{"formula": "HfTa4C5", "sg": "I4/m", "case": "(110) surface, 10.0 Å film", "xc": "r2SCAN meta-GGA", "E_surf [J m⁻²]": 2.7}
{"formula": "EuGa2Al2", "sg": "I4/mmm", "case": "(100) surface, 6.3 Å film", "xc": "DFT (PBEsol)", "remark": "doubtful", "N(E) within ~0.2 eV of E_F [states/eV per atom]": 1.304, "spin polarization P close to the Fermi level [%]": 59.42}
{"formula": "rhombohedral Y₃N₂", "sg": "R3̄m, no. 166", "case": "(112̄0) facet, slab thickness = 5.2 Å", "xc": "HSE03", "E_vac − E_F [eV]": 2.7}
{"formula": "Ru₅Rh", "case": "slab model of the (100) surface, approximately 12 Å in thickness, {10-11}-oriented in the parent hexagonal frame, cobalt in place of the outermost ruthenium", "xc": "r2SCAN meta-GGA", "net magnetization [Bohr magnetons per atom]": 0.3}
{"formula": "B2NP", "sg": "P-4m2", "case": "neutral P-on-N antisite, 64-atom cell, from the pure elements", "xc": "DFT-LDA", "remark": "doubtful: it includes the strain energy of another functional's geometry", "formation energy [eV]": 1.7}
{"formula": "monoclinic Mg₅YAg₆", "sg": "P2/m, no. 10", "case": "(001) facet, slab thickness = 14.2 Å", "xc": "OFR2", "E_vac − E_F [eV]": 4.0}
{"formula": "Mg6RhAg", "sg": "C2/m", "case": "Zn substituting for Mg (13-fold site), 1 in 24", "xc": "HSE06 hybrid DFT", "N(E) within ~0.4 eV of E_F [states/eV per atom]": 0.281}
{"formula": "triclinic InGa₆AsSb₆", "sg": "P1, no. 1", "case": "neutral Sb vacancy (site 2 of 6), 42-atom supercell, referenced to the pure elements", "xc": "SOGGA", "remark": "doubtful: it includes the strain energy of another functional's geometry", "formation energy [eV]": 2.0}
{"formula": "Mg2PdAl", "sg": "P63/mmc", "case": "(0001) surface, 8.6 Å film", "xc": "r2SCAN meta-GGA", "avg. NN distance r_NN [Å]": 2.675, "film thickness measured between the outermost atomic centers [Å]": 7.009, "smallest interatomic separation [Å]": 2.533}
{"formula": "trigonal BaMnP₂S₈", "sg": "P3̄, no. 147", "xc": "DFT (PBEsol)", "θ_D from the mean sound velocity [K]": 347.2}
{"formula": "tetragonal CoAl₂S₄", "sg": "I4₁/amd, no. 141", "case": "substitutional Hg impurity at the Al site, 1/8 substitution", "xc": "r2SCAN meta-GGA", "remark": "not the ground state", "substitution energy [eV]": 4.1}
{"formula": "monoclinic Hg₇Se₂Te₅", "sg": "Cm, no. 8", "case": "substitutional Sb impurity at the Se site (site 1 of 2), 1/6 substitution", "xc": "DFT (PBEsol)", "calculated HOMO-LUMO gap [eV]": 0.000}
{"formula": "monoclinic La₃GeN", "sg": "C2/m, no. 12", "case": "neutral La vacancy (14-fold site), 30 atoms per supercell", "xc": "HSEsol", "N(E) within ~0.4 eV of E_F [states/eV per atom]": 0.562}
{"formula": "Mo3P", "sg": "I-42m", "case": "Se substituting for P, 25% Se", "xc": "HSE06 hybrid DFT", "N(E) within ~0.4 eV of E_F [states/eV per atom]": 0.555}
{"formula": "orthorhombic Pt₅NiGe₄", "sg": "Amm2, no. 38", "case": "(010) facet, slab thickness = 3.5 Å", "xc": "r2SCAN meta-GGA", "remark": "doubtful: the gap is so narrow that the bands may be crossed or inverted", "calculated direct band gap [eV]": 0.106}
{"formula": "trigonal SrMn₂F₆", "sg": "P3̄1m, no. 162", "case": "(101̄1) facet, slab thickness = 3.5 Å", "xc": "r2SCAN+rVV10", "CBM depth below vacuum [eV]": 2.2}